Computed values

Calculations on ZrI4 in C2/c with HSE06 yield a high-frequency relative permittivity of 4.79, a n of 2.19, a birefringence Δn of 0.122, a reflectivity below the band gap of 0.139 and an electronic polarizability αe of 27.1 Å³ per formula unit.
With HSE06, we obtain for CsPbPO4 in Pnma a high-frequency relative permittivity of 3.06, a n of 1.75, a birefringence Δn of 0.048, a reflectivity below the band gap of 0.074 and an electronic polarizability αe of 12.5 Å³ per formula unit.
With HSE06, we obtain for BaZnSnS4 in Fdd2 a high-frequency relative permittivity of 4.73, a n of 2.18, a birefringence Δn of 0.195, a reflectivity below the band gap of 0.137 and an electronic polarizability αe of 24.6 Å³ per formula unit.
With r²SCAN, we obtain for TiRuTe in F4̄3m a high-frequency relative permittivity of 17.2, a vibrational part of the static dielectric constant of 12.1, a n of 4.15, a birefringence Δn of 0.000, a reflectivity below the band gap of 0.374 and an electronic polarizability αe of 11.4 Å³ per formula unit.
Calculations on SrMnPF in P4/nmm with HSE06 yield a high-frequency relative permittivity of 5.93, a n of 2.44, a birefringence Δn of 0.596, a reflectivity below the band gap of 0.175 and an electronic polarizability αe of 10.9 Å³ per formula unit.
Calculations on NaLa₂IrO₆ in P2₁/c with HSE06 yield a high-frequency relative permittivity of 4.81, a n of 2.19, a birefringence Δn of 0.127, a reflectivity below the band gap of 0.140 and an electronic polarizability αe of 17.9 Å³ per formula unit.
Calculations on AuF₃ (auric fluoride) in P6₁22 with HSE06 yield a high-frequency relative permittivity of 2.93, a n of 1.71, a birefringence Δn of 0.240, a reflectivity below the band gap of 0.069 and an electronic polarizability αe of 5.54 Å³ per formula unit.
With HSE06, we obtain for ZnSn(SO4)2 in R-3 a high-frequency relative permittivity of 3.34, a n of 1.83, a birefringence Δn of 0.065, a reflectivity below the band gap of 0.086 and an electronic polarizability αe of 14.8 Å³ per formula unit.
Calculations on CaSn(PO₄)₂ in C2/c with r²SCAN yield a high-frequency relative permittivity of 2.84, a vibrational part of the static dielectric constant of 5.98, a n of 1.68, a birefringence Δn of 0.021, a reflectivity below the band gap of 0.065 and an electronic polarizability αe of 13.7 Å³ per formula unit.
With HSE06, we obtain for BaSrHfS₄ in I4mm a high-frequency relative permittivity of 5.84, a n of 2.42, a birefringence Δn of 0.092, a reflectivity below the band gap of 0.172 and an electronic polarizability αe of 27.2 Å³ per formula unit.
With r2SCAN and HSE06, we obtain for YAlIrO6 in P-31c a high-frequency relative permittivity of 5.65, a vibrational part of the static dielectric constant of 12.8, a n of 2.38, a birefringence Δn of 0.229, a reflectivity below the band gap of 0.166 and an electronic polarizability αe of 15.3 Å³ per formula unit.
Calculations on cubic zinc fluorozirconate with HSE06 yield a high-frequency relative permittivity of 2.02, a n of 1.42, a birefringence Δn of 0.000, a reflectivity below the band gap of 0.030 and an electronic polarizability αe of 7.94 Å³ per formula unit.